Simulation summary

| Compound | Space group | System | Method | Remark | Result | measured |
|---|---|---|---|---|---|---|
| MgMo4Al | C2/m | +1.2% equibiaxial strain in (001) | r²SCAN | - | calculated VBM–CBM gap 0.0 eV | - |
| Sr2ZrIrO6 | P4/mmm | - | SevenNet-0 (machine-learned potential) | - | B0 152 GPa | - |
| Ti2PtAg | P4/mmm | - | SCAN | doubtful | average band velocity magnitude at EF 3.161 10⁵ m/s | - |
| alpha-quartz SiO2 | P3221 | - | PBE | - | me* 0.51 m0 | SiO2 (amorphous): electron mass 0.5 m_e (film, tunnelling effective mass, thermally grown thin oxide, Fowler-Nordheim tunnelling) |